First-principles data

[r²SCAN+rVV10] Pt(001)/P4mm-PbTiO₃(001)/Pt(001) junction in short circuit, 9 cation planes thick, ending in TiO2, fcc Pt strained to fit the film, abrupt single-domain model, planes counted from the interface that the polarization points away from (remark: not checked against measurements): density of states at the Fermi level in cation plane 7 = 0.023 per eV per cation, density of states at the Fermi level in cation plane 8 = 0.042 per eV per cation, density of states at the Fermi level in cation plane 9 = 0.20 per eV per cation
[r²SCAN+rVV10] shorted parallel-plate capacitor made of (0001)-oriented WZ Al₀.₆₇Sc₀.₃₃N and (111)-oriented, titanium-terminated TiN electrodes, 8 cation planes thick, ordered alloy with zigzag chains of the rarer cation, at -2% biaxial strain, rock-salt TiN strained to fit the film, abrupt single-domain model, planes counted from the interface that the polarization points away from (remark: not checked against measurements; the electrode is strained by up to 7.5%): density of states at the Fermi level in cation plane 7 = 0.0062 per eV per cation, density of states at the Fermi level in cation plane 8 = 0.021 per eV per cation